Calculated properties

## a-InGaZnO4 cooled at a rate of 270 × 10¹² K/s, O atom (of a hydroxyl; neighbours In at 2.18 Å (which has 6 O), In at 2.23 Å (6 O); H at 0.992 Å; 0.99 Å from the defect) at interstitial H (charge -1; as a hydroxyl; nearest metals Zn at 2.6 Å, In at 2.6 Å, In at 2.7 Å, Ga at 3.0 Å and In at 3.4 Å)
LAK on r²SCAN geometries results
remark: such values missed their lab check; a learned potential made the glass; metals trap two of the electrons, and in HSE06 such forms are almost never as stable as charge +1
¹⁷O C_Q: 6.45 MHz
quadrupole asymmetry parameter η: 0.50

## diamond cubic Si in #227, complex formed by a C interstitial and a substitutional Sb dopant, charge 0, Cs symmetry, local vibrational mode: the 3rd highest of 3, mostly of atoms other than the defect's C
r²SCAN results
ω_harm: 531 cm^-1
harmonic frequency calculated in the 64-atom host supercell with one k-point: 541 cm^-1

## interstitial K in amorphous Zr2Al2O7, Fermi level at the middle of the band gap
PBEsol on r²SCAN geometries results
remark: not checked against measurements; a learned potential made the glass
stable charge state q: 1 e

## Cu2O(100) with 5.6 bridging OH per nm² (a model of copper's native oxide), reaction O-H* + RuO4 → O-RuO3(OH)*, 1.43 nm² cell, gas at 10 Pa
transition-state theory on HSE06-D3(BJ)//r²SCAN+rVV10 results
remark: r2SCAN+rVV10 missed its lab check on sticking probabilities; a lower path may exist; a structure isn't fully relaxed; the path was followed in a higher electronic state
log10 k_r (reverse reaction, k_r in s⁻¹) at 250 °C: 4.5

## breaking of the Si-N bond in a cluster model of SiCN, Si(OH)3-NHCH3, on reaction with H3PO4 in the aqueous phase, associative pathway, 3 additional explicit waters, etchant concentration 1 mol/L
PBE0-D3(BJ)/SMD//B3LYP-D4 results
remark: this method missed its lab check
free energy of the pre-reaction complex with respect to the isolated reactants at 25 °C: -27.7 kJ/mol
Gibbs energy of activation Δ‡G for TS1 measured from the isolated reactants (formation of the Si-O bond, 25 °C): -8.3 kJ/mol
Gibbs free energy of the intermediate (adduct) relative to the separated reactants at 25 °C: -38.1 kJ/mol
Gibbs free energy ΔG at 25 °C of the second transition state, in which the Si–N bond breaks and H is transferred, referenced to infinitely separated reactants: -9.5 kJ/mol
Gibbs free energy of the product complex relative to the separated reactants at 25 °C: -86.7 kJ/mol

## amorphous GaZnO_x (Ga/Zn = 5/1), Ga atom (bonded to 4 O; to 5 O without the defect; 2.30 Å from the defect) at an O vacancy (charge 0; the missing O was bonded to 3 Ga; nearest metals Ga at 1.6 Å, Ga at 1.6 Å, Ga at 2.3 Å, Ga at 3.3 Å and Ga at 3.7 Å)
HSE06 on r²SCAN geometries results
remark: such values missed their lab check; a learned potential made the glass
⁷¹Ga quadrupolar coupling constant C_Q: 26.0 MHz

## aqueous-phase reaction between H2O2 and Si(OH)2(GeH3)2 forming H2O and Si(OH)2(GeH3)(OGeH3), undissociated solutes at 1 mol L⁻¹ in pure water, no explicit solvent molecules
PBE0-D3(BJ)/SMD//B3LYP-D4 results
remark: checked against only a few measurements
ΔG_rxn at 25 °C: -449.2 kJ/mol

## Ir/Ru(2 ML)/Ir(111) with the overlayer pseudomorphic, single adatom
r²SCAN+rVV10 results
remark: the program warned about an electronic state; the added element's arrangement is assumed
hcp-hollow energy minus fcc-hollow energy: -0.446 eV

## HNEt2 adsorbed on bare monoclinic ZrO2(-111), coverage 0.75 per nm², intact
HSE06-D3//r²SCAN+rVV10 results
adsorption energy, negative when adsorption is favourable: -1.61 eV

## elementary step CNH* + * → CN* + H* on Al3Ti(110) with Al termination
r²SCAN+rVV10//rev-vdW-DF2 results
remark: not checked against measurements
reaction energy at infinite separation of the adsorbed species: 0.00 eV

## incorporated water (one molecule, as H2O or two hydroxyls) in amorphous In-Ga-Zn-O with [In]:[Ga]:[Zn] = 1:2:1, mean over sites beside voids, Fermi level at the conduction band minimum, against water vapour
HSE06 (relaxed in HSE06) results
remark: a learned potential made the glass; not checked against measurements, and a related check on crystals missed; without dispersion
formation energy (charge 0, as two hydroxyls): -0.93 eV
formation energy (charge 0, as a whole molecule): -0.39 eV

## the gas-phase reaction BHBr2 → BBr2 + H
a collision-limit estimate on ωB97M(2)//PBE0-D3(BJ) results
remark: not checked against measurements
upper-limit estimate of log10(k_∞ / s⁻¹) at T = 200 °C: -31.3
upper-limit estimate of log10(k_∞ / s⁻¹) at T = 300 °C: -22.9
upper-limit estimate of log10(k_∞ / s⁻¹) at T = 400 °C: -17.0

## HfSiO4 in #141, N at the O position, charge -1, atom: Hf with 1 N at 2.02 Å and 7 O at 2.13 to 2.33 Å, 2.0 Å from the defect
PBEsol ΔSCF on r²SCAN geometries results
remark: such values missed their lab check, which had only other elements; the frozen core may make Hf's shifts 10 to 20% too large
Hf 4f BE shift vs. pristine crystal: -1.03 eV

## cubic diamond (C), substitutional Na dopant, charge state +1, 2 unpaired electrons, free-carrier scattering neglected, defect concentration 1 × 10²⁰ cm⁻³
r²SCAN + T-matrix and Boltzmann transport results
remark: this method missed its lab check on dopants that give free carriers; leaves out scattering by the defect's spin or reorientation; rough, as its spin state depends on the k-points
300 K lattice thermal conductivity with phonon MFPs boundary-limited to 20 nm: 61.0 W m-1 K-1
300 K lattice thermal conductivity with phonon MFPs boundary-limited to 100 nm: 162 W m-1 K-1
300 K lattice thermal conductivity with phonon MFPs boundary-limited to 1000 nm: 311 W m-1 K-1

## amorphous oxide with a metal composition of In:Ga:Zn = 2:1:2, O atom (bonded to 3 In and 1 Zn; 3.05 Å from the defect) at an O vacancy holding one H (charge -1; as H on metal; the missing O was bonded to 2 In, 1 Ga and 1 Zn; nearest metals Zn at 1.9 Å, In at 2.0 Å, In at 2.5 Å, Ga at 2.6 Å and Zn at 3.2 Å)
HSE06 on r²SCAN geometries results
remark: such values missed their lab check; a learned potential made the glass; metals trap two of the electrons, and in HSE06 such forms are almost never as stable as charge +1
¹⁷O C_Q: 2.35 MHz

## one In atom on free-standing monolayer 1H-TaS2 with O in place of one S of the upper face
rev-vdW-DF2 results
remark: not checked against measurements
penetration barrier from above, relative to the landing site: 5.22 eV
crossing barrier from the lower face to the upper face, with the landed adatom as initial state: 5.15 eV

## gaseous W(SiH2ClO)ClF4
ωB97X-D3(BJ) results
net dipole moment: 3.24 D

## amorphous oxide with a metal composition of In:Ga:Zn = 1:3:2, O atom (bonded to 1 In, 1 Ga and 2 Zn; 3.79 Å from the defect) at an O vacancy holding two H (charge +2; as one H on metal and a hydroxyl; the missing O was bonded to 1 Ga and 3 Zn; nearest metals Ga at 1.7 Å, Zn at 2.1 Å, Zn at 2.2 Å, Zn at 2.7 Å and Ga at 3.0 Å)
HSE06 on r²SCAN geometries results
remark: such values missed their lab check; a learned potential made the glass; includes a lasting rearrangement of the glass
¹⁷O C_Q: -1.56 MHz

## interstitial H near the interface of HfO2 on In-terminated InP(001), 1.5 Å into the InP from interface 2, the lower cation-terminated (001) face of InP against HfO2, bonded to 1 P at charge +1, bonded to 1 P at charge -1, Fermi level at the VBM of InP, against H2 molecules
HISS results
remark: one site in one model; a charge may be bound only by the small cell; not checked against measurements
E^f (q = 0): 0.75 eV

## isolated system of one neutral potassium atom and one neutral iodine atom, lowest electronic state found, classical scattering, repulsive part of the potential, K projectile on a stationary I target, lab-frame energy
scalar-relativistic r²SCAN results
remark: not checked against measurements
nuclear stopping cross section per target atom at a projectile energy of 131 eV: 241 eV Å²
nuclear stopping cross section per target atom at a projectile energy of 392 eV: 419 eV Å²
nuclear stopping cross section per target atom at a projectile energy of 1308 eV: 686 eV Å²
nuclear stopping cross section per target atom at a projectile energy of 3924 eV: 1010 eV Å²

## amorphous phase of SiO2, reaction Si-O + HBr → Si-Br + H-O of one molecule with one Si-O bond, activated complex for one scissile bond (1.63 Å, chosen for a low TS), attacked Si center bound to 4 O, leaving-group O to 2 Si at 122° to the scissile bond
r²SCAN+rVV10 results
remark: a learned potential made the glass
interatomic distance from the attacked Si center to the leaving-group O: 2.28 Å
distance of the molecule's bromine atom from the attacked silicon atom: 2.34 Å
separation of the migrating hydrogen from the molecule-derived bromine: 2.43 Å
distance between the leaving O and the transferred H: 0.98 Å

## ZrPtGe in #62, r²SCAN meta-GGA geometry, axes labelled c, a, b from longest to shortest
LAK results
remark: its Fermi surface is small, so slight doping could change this greatly
Sharvin conductance per unit area through the (111) plane: 0.0475 ×10¹⁵ S/m²

## bare α-Al2O3(0001), B atom (bonded to 3 Cl, and to O of the surface) of intact adsorbed BCl3, coverage 0.73 per nm²
HSE06 ΔSCF on r²SCAN+rVV10 geometries results
remark: its lab check passed, but had no case like this; at best metastable, as a reacted form is lower; a bond of the surface opens
BE(B 1s) relative to E_vac of the surface prior to adsorption (single-line experimental calibration): 199.17 eV

## amorphous Si2N2O with 1.7 NH2, 3.4 OH and 3.4 NH per nm², Cl atom (no bond to the surface; accepting 2 H bonds from N, accepting an H bond from O) of reacted HCl (split into Cl (with no bond to the surface) and H (on N)), adsorbed at a surface density of 0.85 × 10¹⁴ per cm²
HSE06 ΔSCF on r²SCAN+rVV10 geometries results
remark: its lab check passed, but had no case like this; one small patch, and a learned potential made the glass; the surface is metastable, as it has a lower form; other products may be lower
BE(Cl 2p3/2) relative to E_vac of the surface prior to adsorption (single-line experimental calibration): 201.91 eV